Computed values

trigonal Bi$_{2}$PTe$_{3}$Br$_{3}$ in No. 157
functional: rev-vdW-DF2
energy of formation: -0.36 eV per atom

CdBi6 in R-3
functional: r2SCAN+rVV10
energy of formation: 0.07 eV per atom

monoclinic KSbP$_{2}$S$_{6}$ in No. 4
functional: r2SCAN
energy of formation: -0.58 eV per atom

monoclinic Ga$_{8}$Mg$_{2}$Ba$_{3}$Li$_{2}$N$_{12}$ in No. 8
functional: r2SCAN
energy of formation: -0.68 eV per atom